Formula & Space group & System & Functional & Volume [A^3/atom] \\
\hline
Y$_{3}$CoNi$_{2}$Ga$_{3}$ & P$\bar{6}$2m, no. 189 & no spin & r²SCAN & 18 \\